Simulation summary

Formula & Space group & Functional & a [Å] & Unit-cell parameter c [Å] & Crystal density [g/cm³] & Average nearest-neighbor distance ⟨d_NN⟩ [Å] & Smallest interatomic separation [Å] \\
\hline
Pd3Ge4 & R-3m, no. 166 & r²SCAN & 3.938 & 27.20 & 8.316 & 2.556 & 2.516 \\